Task: estimate the rev-vdW-DF2//r2SCAN+rVV10 result for the reaction O-SiMe3* + MgCp2 → O-Mg(C5H5)* + Si(C5H5)Me3 (inhibitor's displacement; following O-H* + SiMe3(NMe2) → O-SiMe3* + HNMe2; the grafted Si is bonded to one O of the surface) on α-cristobalite SiO₂(101) with single silanols (one OH per surface Si) at 4.9 per nm² (A = 1.63 nm² per surface cell) (remark: not checked against measurements).
Answer: binding energy before reaction (negative if bound) -0.74 eV, E_rxn (separated products vs. separated reactants) 0.42 eV, energy of reaction from isolated reactants to isolated products, at the best site identified 0.34 eV, ΔE_rxn from the separated reactants to the adsorbed products, prior to desorption -0.28 eV and energy required to desorb the gaseous product 0.70 eV

Q: What does RPBE//r2SCAN+rVV10 give for the etch step (*O)(*Si)(*SiH)SiH + HCl(g) → (*O)(*Si)SiHCl + *SiH2 (HCl breaking the Si-Si dimer bond; O inserted in one of its back bonds) on Si(100)-(2×1), with one H on each dimer atom (1.18 nm² cell) (remark: not checked against measurements)?
A: The initial-state adsorption energy E_ads (negative values indicate binding) is 0.03 eV and the energy of the product relative to the separated reactants is -0.72 eV.